Calculated properties

Task: estimate the rev-vdW-DF2 result for a lone Nb adatom on TiN(111) with O filling all the sites that the next N layer would occupy (remark: the same calculation in r2SCAN+rVV10 missed its lab check on metal adatoms; an idealized termination).
Answer: adatom adsorption energy E_ads (gas-phase atom as zero, negative if bound) -5.833 eV

Q: What does HSE06+D3(BJ)//r2SCAN+rVV10 give for a single Zn adatom on a WSe₂ monolayer (remark: the same calculation in r2SCAN+rVV10 missed its lab check on metal adatoms)?
A: The adatom adsorption energy E_ads (gas-phase atom as zero, negative if bound) is -0.428 eV.

Task: estimate the RPBE result for Au_1 on Nb(110) (remark: the same calculation in r2SCAN+rVV10 missed its lab check on metal adatoms).
Answer: adatom adsorption energy E_ads (gas-phase atom as zero, negative if bound) -3.435 eV

Task: estimate the RPBE result for an isolated Pt adatom on strained Ta(110) (in-plane ε_xx = ε_yy = −3%) (remark: the same calculation in r2SCAN+rVV10 missed its lab check on metal adatoms).
Answer: adatom adsorption energy E_ads (gas-phase atom as zero, negative if bound) -6.539 eV

Q: What does GGA-PBEsol give for a single Pt adatom on Ti(0001) under 3% of biaxial compression (remark: the same calculation in r2SCAN+rVV10 missed its lab check on metal adatoms; probably depends on the cell's size; the program warned about an electronic state; the clean slab's structure differs between functionals)?
A: The adatom adsorption energy E_ads (gas-phase atom as zero, negative if bound) is -7.947 eV.

Q: What does r2SCAN+rVV10 give for an adsorbed B monomer on the p(2×2) buckled-dimer phase of clean Ge(100) (remark: not checked against measurements; a lower site may have been missed; the adatom is metastable, as it's lower once it enters or rearranges the surface)?
A: The adatom adsorption energy E_ads (gas-phase atom as zero, negative if bound) is -3.896 eV.

Q: What does rev-vdW-DF2 give for a single P adatom on the adsorbate-free W-terminated WC(0001) face (remark: not checked against measurements)?
A: The adatom adsorption energy E_ads (gas-phase atom as zero, negative if bound) is -5.826 eV.

Q: What does RPBE give for an isolated Ta adatom on Au(111) under 1.5% biaxial tensile strain (remark: the same calculation in r2SCAN+rVV10 missed its lab check on metal adatoms; the adatom is metastable, as it's lower once it enters or rearranges the surface)?
A: The adatom adsorption energy E_ads (gas-phase atom as zero, negative if bound) is -4.029 eV.

Task: estimate the GGA-PBEsol result for Si_1 on Ir(110) (remark: not checked against measurements).
Answer: adatom adsorption energy E_ads (gas-phase atom as zero, negative if bound) -7.151 eV

Task: estimate the r2SCAN+rVV10 result for a single Cr adatom on Cu(110) (remark: this method missed its lab check on metal adatoms).
Answer: adatom adsorption energy E_ads (gas-phase atom as zero, negative if bound) -2.763 eV

Task: estimate the RPBE result for Pd_1 on Ru(0001) (remark: the same calculation in r2SCAN+rVV10 missed its lab check on metal adatoms).
Answer: adatom adsorption energy E_ads (gas-phase atom as zero, negative if bound) -3.072 eV

Task: estimate the RPBE result for Na_1 on Mo(110) (remark: the same calculation in r2SCAN+rVV10 missed its lab check on metal adatoms).
Answer: adatom adsorption energy E_ads (gas-phase atom as zero, negative if bound) -1.843 eV